Simulation summary

## rhombohedral potassium scandium telluride KScTe2 [R-3m]
DFT-HSE06 results
net magnetic moment μ: 0.00 μ_B/atom